Zr2RuSi2 [Immm, #71], +0.5% uniaxial strain along [001] by HSE06 (remark: without LO-TO splitting) -> highest phonon wavenumber at q = 0 (without LO–TO splitting) 442 1/cm